Relaxed structures from a DFT study of C on Si's site near the interface of nitrided SiO2 on the polar faces of 4H-SiC

They can include metastable forms and reference structures, such as a clean host or a free molecule. Learned potentials proposed many of the starting structures, and made any amorphous part.

A periodic cell (C84H3N13O62Si121, charge -1, net moment 1 μB), relaxed in r2SCAN:
283
Lattice="11.0972 0 0 -0.4268 11.089 0 -0.4669 -0.38 26.8402" pbc="T T T"
C 7.99 0.702 0.534
C 6.297 6.511 0.648
C 2.038 2.062 0.719
C 3.267 7.292 0.695
C 0.189 7.945 0.675
C 10.142 2.936 0.778
N 5.395 9.569 0.841
N 5.001 1.379 0.913
N 7.088 3.601 0.94
C 1.209 5.057 0.853
N 8.361 8.789 0.862
N 2.441 10.242 0.928
N 10.54 10.968 0.887
N 4.175 4.275 0.972
N 9.239 5.815 0.974
Si 5.012 7.856 1.236
Si 7.091 10.014 1.237
Si 9.729 1.14 1.3
Si 6.683 1.895 1.343
Si 8.026 7.071 1.345
Si 1.979 8.547 1.332
Si 10.034 9.286 1.286
Si 1.573 0.324 1.353
Si 3.756 2.583 1.373
Si 0.766 3.332 1.42
Si 8.776 4.121 1.41
Si 5.83 4.774 1.386
Si 2.934 5.514 1.42
Si 4.136 10.758 1.355
Si -0.17 6.243 1.454
C 1.573 0.378 3.241
C 9.679 1.132 3.205
C 6.705 1.858 3.233
C 7.959 7.051 3.232
C 4.986 7.77 3.166
C 1.979 8.498 3.225
C 10.115 9.236 3.197
C 7.122 10.031 3.17
C 4.137 10.731 3.241
C 3.71 2.589 3.261
C 0.742 3.332 3.288
C 8.827 4.084 3.28
C 5.852 4.833 3.265
C 2.873 5.564 3.287
C -0.131 6.286 3.304
Si 6.694 8.295 3.832
Si 3.703 9.005 3.843
Si 8.833 10.485 3.834
Si 6.271 0.141 3.858
Si 3.283 0.865 3.882
Si 0.296 1.599 3.876
Si 8.403 2.353 3.868
Si 5.426 3.094 3.882
Si 2.452 3.828 3.907
Si 10.538 4.561 3.905
Si 7.551 5.327 3.891
Si 4.58 6.061 3.881
Si 1.579 6.786 3.891
Si 9.673 7.534 3.877
Si 0.712 9.74 3.864
C 8.835 10.479 5.745
C 6.276 0.136 5.77
C 3.29 0.87 5.782
C 0.301 1.606 5.772
C 8.413 2.349 5.772
C 5.433 3.095 5.777
C 2.447 3.833 5.793
C 10.548 4.566 5.791
C 7.556 5.323 5.783
C 4.58 6.062 5.778
C 1.585 6.788 5.788
C 9.682 7.534 5.774
C 6.694 8.28 5.75
C 3.711 9 5.76
C 0.724 9.735 5.766
Si 1.58 0.368 6.39
Si 9.689 1.109 6.383
Si 6.707 1.859 6.401
Si 3.728 2.599 6.401
Si 0.734 3.334 6.398
Si 8.831 4.083 6.391
Si 5.851 4.824 6.406
Si 2.875 5.562 6.403
Si -0.133 6.302 6.395
Si 7.975 7.048 6.4
Si 4.995 7.782 6.401
Si 2.006 8.511 6.407
Si 10.113 9.256 6.397
Si 7.127 9.995 6.39
Si 4.141 10.726 6.399
C 1.581 0.366 8.277
C 9.686 1.105 8.27
C 6.702 1.863 8.299
C 3.73 2.603 8.287
C 0.732 3.338 8.287
C 8.823 4.089 8.272
C 5.845 4.823 8.303
C 2.875 5.564 8.29
C -0.137 6.309 8.28
C 7.977 7.045 8.303
C 4.989 7.778 8.303
C 2.002 8.512 8.314
C 10.115 9.259 8.3
C 7.123 9.994 8.294
C 4.136 10.726 8.305
Si -0.121 -0.105 8.928
Si 7.981 0.629 8.927
Si 4.994 1.366 8.933
Si 2.03 2.081 8.885
Si 10.09 2.84 8.863
Si 7.127 3.593 8.928
Si 4.141 4.328 8.942
Si 1.16 5.097 8.886
Si 9.263 5.806 8.924
Si 6.269 6.548 8.936
Si 0.288 8.023 8.944
Si 8.408 8.773 8.931
Si 5.416 9.496 8.94
Si 2.426 10.235 8.948
Si 3.285 7.281 8.95
C 10.082 2.84 10.718
C -0.114 -0.094 10.841
C 7.982 0.635 10.83
C 4.988 1.367 10.835
C 2.039 2.072 10.752
C 7.132 3.599 10.829
C 1.159 5.109 10.755
C 9.266 5.804 10.834
C 6.27 6.548 10.84
C 8.409 8.783 10.833
C 5.408 9.487 10.848
C 4.141 4.331 10.86
C 3.275 7.273 10.864
C 0.275 8.021 10.86
C 2.419 10.229 10.868
Si 0.727 3.337 11.158
Si 9.702 1.148 11.437
Si 6.695 1.875 11.443
Si 8.86 4.066 11.439
Si 7.986 7.051 11.438
Si 1.588 0.398 11.505
Si 3.699 2.6 11.466
Si 5.86 4.825 11.479
Si 2.837 5.545 11.494
Si -0.125 6.28 11.492
Si 4.98 7.756 11.493
Si 1.98 8.495 11.493
Si 10.114 9.283 11.476
Si 7.113 10.003 11.455
Si 4.134 10.729 11.469
C 0.731 3.33 12.886
C 9.72 1.174 13.34
C 6.678 1.887 13.319
C 7.995 7.064 13.309
C 7.106 10.014 13.349
C 3.685 2.613 13.383
C 8.895 4.054 13.366
C 5.9 4.836 13.401
C 2.82 5.507 13.442
C 4.964 7.726 13.423
C 1.962 8.486 13.388
C 10.11 9.316 13.394
C 4.132 10.714 13.369
C 1.591 0.42 13.506
C -0.134 6.256 13.457
Si 0.353 1.838 13.912
Si 8.402 2.361 13.931
Si 2.21 3.739 13.905
Si -0.38 4.385 13.909
Si 7.659 5.337 13.931
Si 3.679 8.984 13.943
Si 6.249 0.164 13.958
Si 3.332 0.892 14.023
Si 5.417 3.132 13.998
Si 9.673 7.59 13.967
Si 6.694 8.268 13.976
Si 8.802 10.557 13.95
Si 4.549 5.968 14.064
Si 1.559 6.732 14.102
Si 0.715 9.749 14.082
C 0.728 3.302 15.208
H 6.708 8.26 15.458
O 8.387 2.191 15.576
O 7.948 5.468 15.551
O 3.485 8.933 15.573
O 8.552 10.736 15.591
N 6.296 0.418 15.71
O 3.64 0.978 15.657
O 4.556 5.695 15.713
N 9.505 7.792 15.687
N 5.372 3.115 15.766
N 0.737 9.434 15.838
N 1.618 6.794 15.898
Si 7.923 0.753 16.202
Si 5.058 1.48 16.32
H 0.71 3.279 16.298
Si 2.129 8.436 16.314
Si 8.983 6.335 16.442
Si 5.014 4.507 16.743
O 10.347 5.454 16.73
Si -0.624 8.796 16.721
Si 0.59 6.269 17.222
O 6.14 5.169 17.721
O 7.927 0.848 17.784
O 8.233 6.785 17.774
O 0.009 7.702 17.758
O 2.58 8.42 17.848
O 4.929 1.557 17.948
O 3.924 3.957 17.86
O 9.788 9.73 17.86
Si 6.892 6.337 18.543
O 1.085 5.667 18.676
O 5.968 7.66 18.718
Si 4.028 2.631 18.805
O 0.317 0.677 18.887
O 2.559 2 19.034
Si 7.638 0.382 19.292
Si 10.04 10.494 19.261
Si 2.473 8.849 19.387
O 6.056 10.325 19.365
O 2.099 10.423 19.404
Si 1.763 0.747 19.623
O 9.029 -0.212 19.823
Si 5.55 8.819 19.771
O 7.454 5.771 19.939
O 3.957 8.762 20.012
O 7.416 1.744 20.132
Si 0.66 6.388 20.11
O 1.425 7.847 20.132
O 4.632 2.908 20.279
O 10.117 6.258 20.32
O -0.353 9.827 20.604
O 8.989 3.867 20.893
Si 8.761 5.492 20.853
O 1.473 0.854 21.228
O 6.235 8.409 21.168
Si 7.963 2.684 21.347
O 1.247 5.66 21.442
Si 5.184 2.728 21.794
O 6.635 3.438 21.909
Si 0.261 10.663 21.884
O 5.477 1.169 22.153
O 7.719 10.277 22.19
O 8.304 5.976 22.325
O 8.653 1.749 22.476
Si 6.619 9.155 22.535
O 10.583 0.039 22.834
O 1.314 9.884 22.844
O 4.157 3.302 22.889
Si 9.011 0.262 23.023
Si 1.345 5.833 23.048
O 5.341 9.872 23.204
Si 5.326 0.301 23.511
O 2.396 6.995 23.458
O 7.19 8.07 23.541
Si 7.535 6.508 23.635
O 1.96 4.48 23.659
O -0.091 6.151 23.722
O 3.759 0.294 23.8
O 6.13 5.665 23.889
Si 3.335 3.818 24.179
Si 2.147 10.366 24.166
O 8.624 -0.037 24.58
O 6.177 0.901 24.765
O 8.583 6.452 24.839
O 4.685 7.147 24.846
Si 3.085 7.505 24.823
O 2.827 9.092 24.889
O 4.295 4.87 25.012
C 5.272 5.884 24.957
O 1.64 0.163 25.138
O 2.757 2.625 25.128
Si 10.108 6.041 25.083
O 0.032 2.167 25.191
O 8.342 2.34 25.304
O 10.026 4.45 25.419
Si 7.634 0.862 25.518
Si 1.518 1.694 25.688
Si 9.796 2.893 25.804
O 6.121 5.855 26.07
O 2.454 6.766 26.117
O -0.33 7.155 26.097
H 0.791 4.682 26.604

A periodic cell (C84H3N13O62Si121, charge +2), relaxed in r2SCAN:
283
Lattice="11.0972 0 0 -0.4268 11.089 0 -0.4669 -0.38 26.8402" pbc="T T T"
C 8.002 0.711 0.543
C 0.222 7.945 0.639
C 2.053 2.07 0.704
C 6.293 6.532 0.686
C 3.375 7.287 0.695
C 10.149 2.944 0.791
C 1.234 5.071 0.845
N 5.019 1.39 0.916
N 7.111 3.613 0.945
N 4.195 4.279 0.943
N 8.402 8.815 0.881
N 5.425 9.599 0.875
N 2.471 10.259 0.92
N 10.566 10.987 0.884
N 9.24 5.853 0.993
Si 9.745 1.147 1.31
Si 6.697 1.908 1.346
Si 2.022 8.571 1.309
Si 10.081 9.314 1.282
Si 7.128 10.041 1.265
Si 1.595 0.34 1.352
Si 3.769 2.59 1.364
Si 0.783 3.341 1.417
Si 8.787 4.142 1.421
Si 5.839 4.754 1.41
Si 2.965 5.511 1.421
Si -0.14 6.258 1.448
Si 8.104 7.147 1.42
Si 5.049 7.952 1.392
Si 4.15 10.789 1.365
C 1.594 0.387 3.238
C 9.698 1.142 3.207
C 6.722 1.869 3.234
C 5.007 7.796 3.241
C 2.01 8.5 3.203
C 10.142 9.246 3.193
C 7.144 10.041 3.187
C 4.152 10.747 3.247
C 3.725 2.602 3.253
C 0.76 3.344 3.28
C 8.842 4.098 3.283
C 5.863 4.839 3.279
C 2.897 5.573 3.281
C -0.11 6.295 3.296
C 7.973 7.067 3.273
Si 8.853 10.501 3.847
Si 6.288 0.156 3.882
Si 3.297 0.884 3.894
Si 0.313 1.615 3.881
Si 8.419 2.361 3.886
Si 5.437 3.099 3.896
Si 2.464 3.836 3.911
Si 10.558 4.567 3.913
Si 7.562 5.327 3.915
Si 4.593 6.066 3.91
Si 1.603 6.792 3.899
Si 9.713 7.549 3.897
Si 6.716 8.324 3.89
Si 3.709 9.034 3.883
Si 0.735 9.751 3.865
C 8.846 10.487 5.748
C 6.284 0.146 5.778
C 3.297 0.881 5.782
C 0.309 1.613 5.768
C 8.42 2.358 5.775
C 5.44 3.102 5.781
C 2.455 3.842 5.789
C 10.556 4.575 5.789
C 7.563 5.331 5.792
C 4.588 6.069 5.79
C 1.594 6.798 5.785
C 9.693 7.542 5.778
C 6.706 8.292 5.78
C 3.714 9.014 5.775
C 0.736 9.741 5.76
Si 1.589 0.377 6.396
Si 9.699 1.118 6.391
Si 6.715 1.868 6.415
Si 3.735 2.609 6.41
Si 0.743 3.341 6.404
Si 8.841 4.09 6.403
Si 5.859 4.829 6.422
Si 2.882 5.568 6.414
Si -0.12 6.305 6.404
Si 7.985 7.052 6.421
Si 5 7.79 6.422
Si 2.011 8.518 6.423
Si 10.125 9.265 6.407
Si 7.138 10.009 6.412
Si 4.149 10.74 6.417
C 1.586 0.37 8.274
C 9.693 1.11 8.268
C 6.709 1.87 8.302
C 3.735 2.61 8.286
C 0.738 3.343 8.282
C 8.83 4.095 8.273
C 5.851 4.828 8.306
C 2.879 5.569 8.289
C -0.132 6.315 8.279
C 7.985 7.05 8.307
C 4.995 7.784 8.308
C 2.007 8.517 8.316
C 10.123 9.265 8.298
C 7.131 10.002 8.3
C 4.142 10.734 8.308
Si -0.115 -0.101 8.935
Si 7.99 0.635 8.937
Si 5.001 1.372 8.942
Si 2.037 2.084 8.888
Si 10.096 2.843 8.867
Si 7.135 3.598 8.938
Si 4.148 4.332 8.949
Si 1.167 5.099 8.89
Si 9.271 5.808 8.935
Si 6.275 6.552 8.947
Si 8.416 8.777 8.941
Si 3.29 7.285 8.96
Si 0.294 8.026 8.953
Si 5.424 9.501 8.95
Si 2.432 10.24 8.957
C 2.042 2.073 10.748
C 10.082 2.841 10.716
C 1.161 5.113 10.75
C -0.112 -0.092 10.839
C 7.986 0.639 10.831
C 4.99 1.371 10.833
C 7.136 3.603 10.829
C 9.269 5.806 10.835
C 6.272 6.551 10.839
C 8.414 8.784 10.832
C 5.412 9.49 10.847
C 4.143 4.334 10.854
C 3.277 7.276 10.864
C 0.277 8.022 10.859
C 2.421 10.234 10.865
Si 0.726 3.341 11.158
Si 9.705 1.15 11.445
Si 6.697 1.879 11.449
Si 8.861 4.07 11.449
Si 7.986 7.054 11.444
Si 1.584 0.4 11.511
Si 3.699 2.606 11.468
Si 5.86 4.828 11.483
Si 2.839 5.547 11.497
Si -0.127 6.282 11.499
Si 4.982 7.758 11.502
Si 1.979 8.501 11.498
Si 10.115 9.286 11.484
Si 7.117 10.005 11.462
Si 4.135 10.731 11.471
C 0.728 3.332 12.882
C 9.721 1.174 13.342
C 6.68 1.886 13.314
C 7.991 7.062 13.306
C 7.107 10.012 13.345
C 3.683 2.613 13.372
C 8.895 4.053 13.369
C 5.896 4.834 13.393
C 2.817 5.507 13.431
C 4.962 7.727 13.421
C 1.96 8.487 13.382
C 10.108 9.314 13.391
C 4.131 10.713 13.359
C 1.585 0.418 13.498
C -0.136 6.256 13.451
Si 0.351 1.843 13.911
Si 8.399 2.361 13.943
Si 2.206 3.74 13.9
Si -0.381 4.387 13.917
Si 7.649 5.336 13.933
Si 3.675 8.985 13.946
Si 6.25 0.161 13.953
Si 3.326 0.89 14.014
Si 5.416 3.129 13.993
Si 9.665 7.59 13.973
Si 6.692 8.268 13.982
Si 8.8 10.556 13.954
Si 4.543 5.967 14.06
Si 1.556 6.734 14.097
Si 0.709 9.746 14.088
C 0.731 3.304 15.206
O 7.915 5.468 15.548
H 6.701 8.264 15.462
O 3.63 0.968 15.637
O 8.382 2.184 15.582
O 3.473 8.938 15.57
O 8.555 10.732 15.59
N 6.296 0.404 15.695
O 4.536 5.68 15.697
N 9.478 7.79 15.685
N 5.368 3.1 15.751
N 0.722 9.428 15.836
N 1.611 6.792 15.877
Si 7.918 0.743 16.205
Si 5.053 1.46 16.295
H 0.717 3.277 16.295
Si 2.119 8.433 16.312
Si 8.956 6.33 16.441
Si 4.991 4.489 16.727
O 10.326 5.446 16.683
Si 10.453 8.788 16.72
Si 0.572 6.253 17.181
O 6.101 5.152 17.715
O -0.004 7.68 17.74
O 7.906 0.827 17.786
O 3.881 3.922 17.813
O 8.207 6.757 17.781
O 2.571 8.399 17.843
O 4.901 1.512 17.912
O 9.757 9.704 17.861
Si 6.849 6.322 18.529
O 1.063 5.638 18.628
Si 3.984 2.587 18.737
O 5.93 7.646 18.711
O 0.265 0.662 18.889
O 2.516 1.976 18.998
Si 7.602 0.353 19.287
Si 9.997 10.473 19.259
Si 2.439 8.83 19.377
O 6.011 10.306 19.367
O 2.052 10.4 19.391
Si 1.721 0.729 19.6
O 8.984 -0.251 19.834
Si 5.505 8.802 19.762
O 7.386 5.751 19.94
Si 0.602 6.378 20.032
O 3.915 8.742 20.027
O 7.376 1.711 20.139
O 1.386 7.82 20.112
O 4.644 2.836 20.188
O 10.058 6.239 20.232
O -0.39 9.806 20.604
Si 8.727 5.469 20.793
O 8.928 3.847 20.898
O 1.45 0.843 21.213
O 6.19 8.388 21.171
Si 7.916 2.654 21.347
O 1.134 5.623 21.38
Si 5.143 2.611 21.692
O 6.558 3.37 21.92
Si 0.231 10.655 21.86
O 5.445 1.075 22.124
O 7.698 10.239 22.223
O 8.332 5.987 22.287
O 8.61 1.728 22.488
Si 6.58 9.133 22.529
O 3.973 3.137 22.69
O 10.568 0.033 22.834
O 1.292 9.875 22.827
Si 8.996 0.245 23.02
Si 1.148 5.755 22.972
O 5.314 9.822 23.25
Si 5.308 0.259 23.511
O 1.764 4.374 23.539
O 2.142 6.926 23.485
O 7.123 8.022 23.547
Si 7.557 6.5 23.57
O -0.269 6.074 23.674
O 3.745 0.272 23.842
O 6.148 5.53 23.751
Si 3.131 3.654 23.933
Si 2.114 10.351 24.141
C 4.978 5.795 24.185
O 4.568 7.017 24.203
O 8.629 -0.041 24.594
O 4.191 4.84 24.557
Si 2.999 7.476 24.701
O 6.162 0.883 24.759
O 2.789 9.044 24.848
O 8.474 6.355 24.87
O 2.693 2.587 25.056
Si 10.031 6 25.086
O 1.609 0.114 25.151
O -0.005 2.132 25.199
O 8.309 2.34 25.327
Si 7.618 0.851 25.503
O 10.01 4.43 25.477
Si 1.479 1.649 25.673
Si 9.77 2.867 25.811
O 2.815 6.718 26.115
O -0.326 7.126 26.062
O 5.963 6.237 26.259
H 0.806 4.688 26.595

A periodic cell (C84H3N13O62Si121, charge +2), relaxed in r2SCAN:
283
Lattice="11.0972 0 0 -0.4268 11.089 0 -0.4669 -0.38 26.8402" pbc="T T T"
O 7.098 6.627 0.193
C 7.992 0.719 0.526
C 2.034 2.053 0.702
C 3.268 7.284 0.707
C 0.223 7.958 0.665
C 10.143 2.943 0.767
C 1.238 5.05 0.841
C 5.981 6.482 0.835
N 8.453 8.867 0.848
N 5.005 1.379 0.908
N 7.086 3.634 0.929
N 4.129 4.233 0.94
N 5.413 9.574 0.863
N 2.46 10.253 0.922
N 10.572 11.003 0.877
N 9.37 5.828 0.971
Si 9.74 1.151 1.299
Si 6.685 1.905 1.333
Si 8.309 7.173 1.303
Si 1.986 8.574 1.333
Si 10.104 9.348 1.293
Si 7.127 10.041 1.251
Si 1.589 0.337 1.36
Si 3.732 2.552 1.372
Si 0.772 3.329 1.415
Si 8.803 4.147 1.404
Si 5.744 4.668 1.414
Si 2.932 5.497 1.434
Si 4.93 7.953 1.383
Si 4.138 10.779 1.364
Si -0.077 6.251 1.467
C 1.585 0.386 3.24
C 9.689 1.145 3.193
C 6.714 1.869 3.217
C 7.968 7.066 3.152
C 4.973 7.797 3.245
C 1.994 8.507 3.219
C 10.141 9.257 3.192
C 7.137 10.041 3.161
C 4.143 10.745 3.241
C 3.711 2.592 3.254
C 0.75 3.34 3.274
C 8.837 4.101 3.259
C 5.845 4.843 3.267
C 2.882 5.568 3.285
C -0.099 6.298 3.304
Si 6.71 8.314 3.836
Si 8.845 10.502 3.839
Si 6.279 0.152 3.872
Si 3.287 0.876 3.901
Si 0.304 1.613 3.881
Si 8.411 2.364 3.874
Si 5.424 3.082 3.893
Si 2.451 3.831 3.916
Si 10.554 4.569 3.911
Si 7.561 5.337 3.872
Si 4.571 6.068 3.913
Si 1.598 6.798 3.917
Si 9.703 7.551 3.874
Si 3.692 9.037 3.893
Si 0.728 9.752 3.879
C 6.701 8.288 5.737
C 8.836 10.49 5.734
C 6.276 0.146 5.764
C 3.29 0.881 5.782
C 0.301 1.615 5.763
C 8.412 2.362 5.76
C 5.432 3.104 5.771
C 2.445 3.842 5.787
C 10.548 4.576 5.78
C 7.556 5.339 5.755
C 4.578 6.069 5.783
C 1.589 6.801 5.792
C 9.68 7.543 5.755
C 3.706 9.017 5.777
C 0.727 9.743 5.764
Si 1.579 0.378 6.4
Si 9.689 1.12 6.386
Si 6.71 1.868 6.408
Si 3.724 2.609 6.41
Si 0.732 3.342 6.404
Si 8.831 4.095 6.389
Si 5.855 4.833 6.411
Si 2.872 5.569 6.418
Si -0.132 6.31 6.399
Si 7.977 7.056 6.402
Si 4.996 7.793 6.41
Si 2.003 8.522 6.431
Si 10.114 9.266 6.4
Si 7.13 10.006 6.395
Si 4.142 10.743 6.418
C 1.58 0.372 8.271
C 9.685 1.112 8.258
C 6.702 1.87 8.29
C 3.73 2.611 8.28
C 0.731 3.345 8.276
C 8.821 4.098 8.258
C 5.847 4.829 8.292
C 2.874 5.57 8.286
C -0.14 6.318 8.27
C 7.977 7.051 8.289
C 4.991 7.785 8.294
C 2.001 8.519 8.316
C 10.114 9.265 8.288
C 7.123 10 8.282
C 4.137 10.735 8.303
Si -0.123 -0.099 8.929
Si 7.982 0.635 8.926
Si 4.994 1.374 8.937
Si 2.029 2.087 8.885
Si 10.087 2.846 8.859
Si 7.128 3.6 8.928
Si 4.141 4.335 8.944
Si 1.157 5.103 8.886
Si 9.262 5.812 8.924
Si 6.269 6.554 8.937
Si 0.286 8.029 8.948
Si 8.407 8.778 8.931
Si 5.417 9.502 8.942
Si 3.284 7.287 8.955
Si 2.425 10.244 8.956
C 2.036 2.075 10.742
C 10.077 2.843 10.706
C 1.156 5.114 10.744
C -0.118 -0.092 10.831
C 7.98 0.639 10.819
C 4.985 1.372 10.827
C 7.131 3.603 10.819
C 4.139 4.335 10.847
C 9.263 5.807 10.824
C 6.268 6.551 10.829
C 8.407 8.784 10.821
C 5.407 9.49 10.837
C 3.272 7.278 10.857
C 0.271 8.024 10.853
C 2.416 10.235 10.861
Si 0.723 3.341 11.151
Si 9.7 1.15 11.434
Si 6.693 1.878 11.438
Si 8.857 4.071 11.438
Si 7.982 7.054 11.434
Si 1.58 0.4 11.503
Si 3.696 2.606 11.461
Si 5.857 4.828 11.474
Si 2.836 5.547 11.489
Si -0.131 6.283 11.489
Si 4.979 7.758 11.492
Si 1.976 8.501 11.491
Si 10.11 9.286 11.475
Si 7.113 10.005 11.451
Si 4.133 10.731 11.463
C 0.723 3.334 12.875
C 9.715 1.176 13.332
C 6.675 1.888 13.306
C 7.987 7.064 13.298
C 7.102 10.014 13.336
C 3.678 2.614 13.367
C 8.889 4.056 13.359
C 5.891 4.836 13.385
C 2.813 5.508 13.427
C -0.142 6.258 13.444
C 4.958 7.728 13.413
C 1.956 8.488 13.377
C 10.102 9.315 13.384
C 4.126 10.714 13.353
C 1.581 0.42 13.494
Si 6.246 0.163 13.943
Si 0.348 1.843 13.9
Si 8.396 2.362 13.93
Si 2.202 3.74 13.891
Si -0.386 4.388 13.905
Si 7.645 5.337 13.923
Si 3.672 8.986 13.937
Si 8.796 10.557 13.943
Si 3.323 0.891 14.008
Si 5.412 3.13 13.984
Si 9.661 7.59 13.964
Si 6.688 8.27 13.971
Si 4.541 5.969 14.052
Si 1.552 6.733 14.087
Si 0.705 9.747 14.078
C 0.725 3.305 15.196
O 7.911 5.469 15.542
H 6.699 8.266 15.452
O 3.629 0.97 15.634
O 8.38 2.187 15.571
O 3.471 8.937 15.563
O 8.553 10.733 15.581
N 6.294 0.407 15.689
N 5.366 3.103 15.745
O 4.544 5.687 15.694
N 9.476 7.789 15.681
N 0.719 9.428 15.831
N 1.606 6.791 15.873
Si 7.917 0.746 16.191
Si 5.051 1.464 16.288
H 0.71 3.278 16.285
Si 2.115 8.432 16.3
Si 8.955 6.327 16.432
Si 4.994 4.492 16.72
O 10.325 5.443 16.683
Si 10.452 8.787 16.713
Si 0.568 6.255 17.176
O 6.105 5.145 17.721
O -0.01 7.681 17.739
O 7.911 0.83 17.776
O 3.883 3.93 17.812
O 8.216 6.745 17.784
O 2.566 8.394 17.835
O 4.904 1.521 17.911
O 9.759 9.708 17.859
Si 6.856 6.317 18.528
O 1.054 5.64 18.631
Si 3.987 2.596 18.734
O 5.937 7.642 18.705
O 0.265 0.668 18.897
O 2.522 1.978 19.003
Si 7.603 0.355 19.271
Si 9.996 10.477 19.255
Si 2.438 8.829 19.366
O 6.015 10.306 19.358
O 2.051 10.398 19.384
Si 1.726 0.729 19.597
Si 5.506 8.801 19.746
O 8.984 -0.242 19.832
O 7.393 5.763 19.953
Si 0.61 6.378 20.035
O 3.917 8.743 20.014
O 7.365 1.71 20.13
O 1.389 7.822 20.114
O 4.633 2.854 20.197
O 10.067 6.237 20.272
O -0.393 9.806 20.602
Si 8.729 5.459 20.801
O 8.935 3.837 20.889
O 1.464 0.833 21.216
O 6.186 8.388 21.16
Si 7.92 2.646 21.335
O 1.165 5.625 21.381
Si 5.151 2.626 21.692
O 6.572 3.374 21.921
Si 0.239 10.648 21.855
O 5.438 1.085 22.116
O 7.731 10.2 22.228
O 8.318 5.933 22.318
O 8.608 1.709 22.472
Si 6.583 9.124 22.516
O 4.022 3.175 22.729
O 10.582 0.032 22.838
O 1.295 9.858 22.825
Si 9.007 0.233 23.013
Si 1.22 5.771 22.968
O 5.33 9.831 23.244
O 2.301 6.893 23.441
Si 5.309 0.266 23.501
O 7.082 7.989 23.536
O 1.798 4.382 23.561
Si 7.594 6.497 23.604
O -0.172 6.142 23.7
O 3.747 0.265 23.833
Si 3.151 3.646 23.966
O 6.208 5.514 23.985
Si 2.118 10.343 24.134
C 5.016 5.782 24.353
O 4.646 7.011 24.489
O 8.628 -0.035 24.587
O 6.161 0.898 24.746
O 4.207 4.827 24.663
Si 3 7.471 24.746
O 2.801 9.042 24.849
O 8.546 6.426 24.88
O 1.611 0.102 25.145
O 2.7 2.566 25.066
Si 10.095 6.024 25.093
O 0.001 2.128 25.187
O 8.312 2.354 25.306
O 10.032 4.436 25.419
Si 7.618 0.864 25.488
Si 1.475 1.631 25.673
Si 9.778 2.878 25.787
O 2.644 6.717 26.118
O -0.296 7.143 26.088
H 0.814 4.681 26.592
